Q: What does LDA give for wurtzite AlN with As on 2.08% of the anion sites (stress-free, Al48N47As cell, single domain) (remark: not checked against measurements)?
A: The stiffness coefficient C11 is 383 GPa, the stiffness coefficient C12 is 141 GPa, the stiffness coefficient C13 is 110 GPa, the stiffness coefficient C33 is 359 GPa and the stiffness coefficient C44 is 111 GPa.

Q: What does LDA give for Ba/Mo co-substituted Pca2₁ HfO2 (Ba on 3.12% of cation sites, Mo on 3.12% of cation sites) (fully relaxed (zero stress), one Hf30BaMoO64 SQS realization, single ferroelectric domain, Voigt axes 1 ∥ long lattice vector and 3 ∥ P counted from fluorite) (remark: not checked against measurements)?
A: The stiffness coefficient C11 is 374 GPa, the stiffness coefficient C22 is 390 GPa, the stiffness coefficient C33 is 359 GPa, the stiffness coefficient C23 is 139 GPa, the stiffness coefficient C13 is 117 GPa and the stiffness coefficient C12 is 155 GPa.

Q: What does PBEsol give for wurtzite AlN alloyed with Be and Ti at 4.17% and 4.17% of the cation sites, respectively (fully relaxed, single Al44Be2Ti2N48 SQS, single domain) (remark: not checked against measurements)?
A: The stiffness coefficient C11 is 366 GPa, the stiffness coefficient C12 is 137 GPa, the stiffness coefficient C13 is 111 GPa, the stiffness coefficient C33 is 333 GPa and the stiffness coefficient C44 is 108 GPa.